formula, symmetry, case, functional, remark, highest-frequency Γ mode without LO–TO splitting [cm⁻¹]
Al5GaN6, P31m, -, GGA-PBEsol, without LO-TO splitting, 723
c-TiS2, -, at 4 GPa, PET-OMAD-S (machine-learned potential), without LO-TO splitting, 389
CdZnSSe, Pmm2, +0.75% biaxial strain in the (100) plane, r²SCAN, without LO-TO splitting, 267
SnGe7Si2, R3m, -, PET-MAD-S 1.6 (machine-learned potential), without LO-TO splitting, 453